Within HSE, the monoclinic AcLaS₄ (010) surface (space group Cm) (7.7 Å film) is found to have an E_vac − E_VBM of 4.9 eV.
the trigonal SrY₂S₃ (112̄0) surface (space group P3̄m1) (4.0 Å film) was studied in HSE, where its DOS near E_F (about ±0.2 eV) equals 0.398 states/eV per atom.
Within HSE, scandium-site tantalum (TaSc) in tetragonal CaScTiPt₂ (space group I4̄m2) (1 in 5) is found to have a DOS near E_F (about ±0.4 eV) of 0.544 states/eV per atom.
A neutral selenium vacancy defect (VSe) (next to 2 Al and 1 Sb) in monoclinic AlSbSe₄ (space group C2/m) (36-atom cell, from the pure elements) was studied in r2SCAN+D3(BJ) (remark: doubtful: it includes the strain energy of another functional's geometry), where its formation energy E_f equals 0.1 eV.
A neutral carbon vacancy defect (Va_C) (site 1 of 2) in triclinic V₈GaC₄ (space group P1̄) (26-atom cell, from the pure elements) was studied in LDA (remark: doubtful: it includes the strain energy of another functional's geometry), where its formation energy E_f equals 2.8 eV.
Within vdW-DF-cx, a neutral Fe-on-P antisite in YFe2GeP (space group I4mm) (25-atom cell) is found to have a DOS near E_F (about ±0.4 eV) of 0.841 states/eV per atom, a spin polarization around the Fermi energy of -5.73 %, a total spin magnetic moment of the cell of 4.912 μ_B and a highest spin magnetic moment among all atomic sites of 1.807 μ_B.
monoclinic Ti₅Hf₂C₂N₅ (space group C2/m) was studied in GGA-PBEsol, where its DOS near E_F (about ±0.4 eV) equals 0.332 states/eV per atom.
Within SevenNet-l3i5 (machine-learned potential), monoclinic CdSn₅Te₂S₄ (space group C2/m) is found to have a highest phonon frequency at q = 0 for the cell used in the calculation of 182.8 cm^-1.
A neutral platinum vacancy defect (VPt) (site 3 of 3) in tetragonal La₂Pt₄AlGe₃ (space group P4̄m2) (30-atom cell, from the pure elements) was studied in r²SCAN, where its formation energy E_f equals 2.9 eV.
rhombohedral TaWS₄ (space group R3m) was studied in rVV10, where its DOS near E_F (about ±0.4 eV) equals 0.357 states/eV per atom.
The neutral hydrogen interstitial (Hᵢ) in rhombohedral Y₈Si₃Te₃Se (space group R3̄m) (30-atom cell) was studied in SG4, where its DOS near E_F (about ±0.4 eV) equals 0.398 states/eV per atom.
A neutral arsenic-on-indium antisite defect (AsIn) (site 3 of 5) in orthorhombic ordered In₀.₈₇₅Al₀.₁₂₅As (space group Pmm2) (32-atom cell) was studied in r²SCAN, where its average displacement of first-nearest-neighbor atoms away from the defect site equals -0.016 Å and its largest atomic shift in the host crystal equals 0.062 Å.